Simulation summary

ThPdIn in P-62m, no. 189 was studied in DFT-r2SCAN, where its percentage lattice strain Δa/a at 1% volume dilatation equals 0.43 and its linear strain along c (%) per 1% increase in volume equals 0.14. Within DFT-r2SCAN, Ba<sub>2</sub>Ga<sub>2</sub>O<sub>5</sub> in Imma, no. 74 is found to have a percentage lattice strain Δa/a at 1% volume dilatation of 0.30, a Δb/b (%) per 1% ΔV/V of 0.40 and a linear strain along c (%) per 1% increase in volume of 0.29. CsIn3F10 in Pmma was studied in DFT-r2SCAN, where its percentage lattice strain Δa/a at 1% volume dilatation equals 0.46, its Δb/b (%) per 1% ΔV/V equals 0.12 and its linear strain along c (%) per 1% increase in volume equals 0.42. La6WO12 in R-3 was studied in DFT-r2SCAN, where its percentage lattice strain Δa/a at 1% volume dilatation equals 0.33 and its linear strain along c (%) per 1% increase in volume equals 0.35. Within DFT-r2SCAN, Ho(CH<sub>3</sub>ON)<sub>2</sub>(HCO<sub>2</sub>)<sub>3</sub> in C2, no. 5 is found to have a percentage lattice strain Δa/a at 1% volume dilatation of 0.13, a Δb/b (%) per 1% ΔV/V of 0.60 and a linear strain along c (%) per 1% increase in volume of 0.24. Within DFT-r2SCAN, Li<sub>2</sub>EuGeS<sub>4</sub> in I-42m, no. 121 is found to have a percentage lattice strain Δa/a at 1% volume dilatation of 0.24 and a linear strain along c (%) per 1% increase in volume of 0.52. Co<sub>3</sub>Pt<sub>5</sub> in Cmmm, no. 65 was studied in DFT-r2SCAN, where its percentage lattice strain Δa/a at 1% volume dilatation equals 0.33, its Δb/b (%) per 1% ΔV/V equals 0.37 and its linear strain along c (%) per 1% increase in volume equals 0.31. Within DFT-r2SCAN, LaCo2AsN in Cmcm (remark: In frozen waves, with the same functional and other k-points, the mode nearest to the one at 474 cm⁻¹ lies at 494, so that frequency is doubtful) is found to have a percentage lattice strain Δa/a at 1% volume dilatation of 0.26, a Δb/b (%) per 1% ΔV/V of 0.32 and a linear strain along c (%) per 1% increase in volume of 0.41. FeGa<sub>3</sub> (iron trigallide) in P4<sub>2</sub>/mnm, no. 136 was studied in DFT-r2SCAN, where its percentage lattice strain Δa/a at 1% volume dilatation equals 0.28 and its linear strain along c (%) per 1% increase in volume equals 0.43. Within DFT-r2SCAN, NaGdGeO<sub>4</sub> in Pnma, no. 62 is found to have a percentage lattice strain Δa/a at 1% volume dilatation of 0.30, a Δb/b (%) per 1% ΔV/V of 0.36 and a linear strain along c (%) per 1% increase in volume of 0.34. chalcopyrite MgSnSb<sub>2</sub> was studied in r2SCAN+rVV10, where its percentage lattice strain Δa/a at 1% volume dilatation equals 0.34 and its linear strain along c (%) per 1% increase in volume equals 0.33. Within DFT-r2SCAN, Y<sub>2</sub>IrO<sub>6</sub> in P2<sub>1</sub>/c, no. 14 is found to have a percentage lattice strain Δa/a at 1% volume dilatation of 0.41, a Δb/b (%) per 1% ΔV/V of -0.30 and a linear strain along c (%) per 1% increase in volume of 0.58.